Simulation summary

crystal; system; theory; remark; surface energy per unit area (mean of both faces, relative to the equally strained crystal) [J m⁻²]; formation energy from unstrained monoclinic (P21/c) bulk [meV per cation]; size of the vacuum-level shift from one face to the other [eV]
free-standing (100) slab of antipolar orthorhombic (Pbca) ZrO2 with 6 cation layers; clean surfaces, biaxial strain ε = -3%, indices of the 10.1 × 5.3 × 5.1 Å bulk cell; HSE06 on r2SCAN+rVV10 geometries; "not checked against measurements; it may have no barrier to the lower form; only metastable"; 1.76; 590.1; 0.04
a free-standing (010) film of 6 cation layers cut from polar orthorhombic (Pca21) Hf0.5Zr0.5O2; polar axis c, Hf and Zr in alternate planes, at -1.5% biaxial strain, bare; r2SCAN on r2SCAN+rVV10 geometries; "not checked against measurements; it may have no barrier to the lower form; only metastable"; 2.03; 625.4; 0.00